{"compound": "MoTiTaS6", "space_group": "P3m1", "method": "HSE06+D3(BJ)", "density of states within about 0.2 eV of the Fermi level [states/eV per atom]": 0.251}
{"compound": "W2B", "space_group": "I4/mcm", "system": "+1.5% biaxial strain in the (110) plane", "method": "WC", "density of states within about 0.2 eV of the Fermi level [states/eV per atom]": 0.578}